Simulation summary

monoclinic gallium oxide, interstitial N atom, neutral charge state with 1 unpaired electron; DFT-PBEsol; shortest N–O interatomic distance: 1.33 angstrom; bond-stretching force constant k between N and its nearest O neighbor: 39.4 eV/Å²; shortest N–Ga interatomic distance: 1.88 angstrom; bond-stretching force constant k between N and its nearest Ga neighbor: 14.0 eV/Å²; distance between N and its 2nd closest neighboring Ga atom: 1.93 angstrom; N–Ga stretching force constant for the 2nd nearest Ga atom: 11.1 eV/Å²